First-principles data

Si2N2O (Cmc21), Fe on Si's site, charge -1, spin 5/2, about C1 symmetry, nucleus: N with 2 Si at 1.67 to 1.68 Å and 1 Fe at 1.91 Å, 1.91 Å from the atom with the most spin | r2SCAN on HSE06 geometries (remark: in a test radical the isotropic part was over 25% off the all-electron value) | isotropic part of the nitrogen-14 hyperfine tensor 6.69 MHz | dipolar hyperfine coupling T of ¹⁴N (A∥ = A_iso + 2T) 0.87 MHz
wurtzite GaN (P63mc), B on Ga's site, charge +1, spin 1/2, about C3v symmetry, nucleus: N with 3 Ga at 1.93 Å, with the most spin | DD-PBE0 on HSE06 geometries | isotropic part of the nitrogen-14 hyperfine tensor 28.6 MHz | dipolar hyperfine coupling T of ¹⁴N (A∥ = A_iso + 2T) 36.6 MHz | ¹⁴N NQCC 4.36 MHz | spin-up minus spin-down electron count in the atom's Voronoi cell 0.790 electrons
AlN, nitrogen-site vacancy, charge -2, spin 1/2, about Cs symmetry, nucleus: N with 4 Al at 1.85 to 2.04 Å, 2.04 Å from the atom with the most spin | DD-PBE0 on HSE06 geometries | isotropic part of the nitrogen-14 hyperfine tensor 14.5 MHz | dipolar hyperfine coupling T of ¹⁴N (A∥ = A_iso + 2T) 0.98 MHz | ¹⁴N NQCC 0.33 MHz | spin-up minus spin-down electron count in the atom's Voronoi cell 0.040 electrons
beta-Si3N4 (P6_3/m), aluminum–oxygen defect pair (Al_Si–O_i), charge 0, spin 1/2, about C1 symmetry, nucleus: N with 1 O at 1.44 Å, 2 Si at 1.78 to 1.81 Å and 1 Al at 1.99 Å, 1.44 Å from the atom with the most spin | DFT-HSE06 | isotropic part of the nitrogen-14 hyperfine tensor 1.74 MHz | dipolar hyperfine coupling T of ¹⁴N (A∥ = A_iso + 2T) 3.45 MHz | ¹⁴N NQCC 5.54 MHz | asymmetry parameter of the electric-field-gradient (EFG) tensor 0.41 | spin-up minus spin-down electron count in the atom's Voronoi cell 0.044 electrons | s-projected spin magnetization within the atom's PAW sphere 0.001 electrons